Sc adatom on substrate-free graphene with a nanopore of four missing atoms (one C and its three nearest neighbours), where the adatom comes to rest / r2SCAN+rVV10 / Bader charge of Sc: 1.43 e / Hirshfeld moment of Sc: 0.90 μB / net spin moment: 1 μB / shortest Sc-C distance: 2.44 Å
GaN in P6₃mc, substitutional Sc on the Ga site at the (0001) extrinsic stacking fault, defect charge of 0 / r2SCAN / Bader charge of Sc (on the site nearest the fault plane): 1.89 e / distance from Sc to its nearest atom (on the site nearest the fault plane): 2.054 Å / Bader charge of Sc (far from the fault): 1.90 e / distance from Sc to its nearest atom (far from the fault): 2.056 Å / relaxation volume (far from the fault): 5.7 Å³
C-type Sc₂O₃, Mg incorporated on the Sc sublattice, charge -1, on the Sc site with 6 O at 2.12 Å, atom: Sc with 6 O at 2.08 to 2.17 Å, 3.2 Å from the defect / r2SCAN / Bader charge of Sc (ground state): 2.06 e / change in the Bader charge of Sc (from the perfect crystal): -0.01 e
AlN in P6₃mc, substitutional Sc on the Al site at the (101̄0) IDB*, defect charge of 0 / r2SCAN / Bader charge of Sc (on the site nearest the fault plane): 1.88 e / distance from Sc to its nearest atom (on the site nearest the fault plane): 2.026 Å / Bader charge of Sc (far from the fault): 1.88 e / distance from Sc to its nearest atom (far from the fault): 2.035 Å / relaxation volume (far from the fault): 7.2 Å³
RuAl in Pm-3m, Sc on Ru's site at the antiphase boundary on (112), with a shift of 1/2[11-1], after sliding sideways from the ideal structure / r2SCAN / Bader charge of Sc (on the site nearest the fault plane): 1.41 e / distance from Sc to its nearest atom (on the site nearest the fault plane): 2.558 Å / Bader charge of Sc (far from the fault): 1.40 e / distance from Sc to its nearest atom (far from the fault): 2.736 Å / relaxation volume (far from the fault): 8.8 Å³
TiN in Fm3̄m, Sc dopant at an Ti lattice site, cation-plane coherent TB on (111), / r2SCAN / Bader charge of Sc (on the site nearest the fault plane): 1.70 e / distance from Sc to its nearest atom (on the site nearest the fault plane): 2.204 Å / Bader charge of Sc (far from the fault): 1.78 e / distance from Sc to its nearest atom (far from the fault): 2.159 Å / relaxation volume (far from the fault): 3.1 Å³
one Sc atom on free-standing monolayer 1H-NbS2 with one S vacancy in the upper face, where it lands from below / rev-vdW-DF2 / Bader charge of Sc: 1.57 e / Hirshfeld moment of Sc: 0.00 μB / net spin moment: 0 μB / shortest Sc-S distance: 2.33 Å / shortest Sc-Nb distance: 3.27 Å
single Sc adatom on a free-standing pristine 1T-ZrS₂ monolayer, where the adatom comes to rest / r2SCAN+rVV10 / Bader charge of Sc: 1.66 e / shortest Sc-S distance: 2.38 Å / shortest Sc-Zr distance: 3.43 Å